compound; case; theory; remark; result
adsorbate-free Rh(111); "Ga atom (in ClGa; bonded to Cl, and to 3 Rh of the surface) of reacted GaCl3 (split into ClGa (on Rh) and 2 × Cl (on Rh)), surface coverage 1.01 nm⁻²"; r²SCAN ΔSCF on r²SCAN+rVV10 geometries; "its lab check passed, but had no case like this; its calibration, in a metal, may not carry over; other products may be lower"; binding energy of the Ga 2p3/2 photoemission line (zero at the Fermi level, calibrated using one measured line) 1116.41 eV
amorphous InGaZnO₄ surface with OH at an areal density of 6.9 nm⁻²; "surface Ga atom (bonded to 3 O, and to O of the adsorbate; 1.5 Å below the adsorbate-free surface's top heavy atom) beside the adsorbed product of the step O-Ta(NtBu)(NEt2)2* + H2O → O-Ta(NtBu)(NEt2)(OH)* + HNEt2 (earlier: Ta(NtBu)(NEt2)3 binds at O-H and loses NEt2 as HNEt2), surface coverage 0.86 nm⁻²"; PBEsol ΔSCF on r²SCAN+rVV10 geometries; "its lab check passed, but had no case like this; one small patch, and a learned potential made the glass; the surface is metastable, as it has a lower form; its calibration, in a metal, may not carry over; the product may have lower forms"; BE(Ga 2p3/2) relative to E_vac of the surface prior to adsorption (single-line experimental calibration) 1122.01 eV
bare GaN(10-10); "surface Ga atom (bonded to 3 N, and to O of the adsorbate; level with the adsorbate-free surface's top heavy atom; one of 2 alike) beside reacted RuO4 (split into O3Ru (on Ga and N) and O (on Ga)), coverage 1.01 per nm²"; HSE06 ΔSCF on r²SCAN+rVV10 geometries; "its lab check passed, but had no case like this; its calibration, in a metal, may not carry over; other products may be lower"; BE(Ga 2p3/2) relative to E_vac of the surface prior to adsorption (single-line experimental calibration) 1121.80 eV
bare (010) face of beta-Ga₂O₃; "surface Ga atom (bonded to 3 O, and to O of the adsorbate; 0.2 Å below the adsorbate-free surface's top heavy atom; one of 2 alike) beside intact adsorbed Mo(CO)6, surface coverage 0.73 nm⁻²"; HSE06 ΔSCF on r²SCAN+rVV10 geometries; "its lab check passed, but had no case like this; the surface is metastable, as it has a lower form; its calibration, in a metal, may not carry over"; BE(Ga 2p3/2) relative to E_vac of the surface prior to adsorption (single-line experimental calibration) 1123.16 eV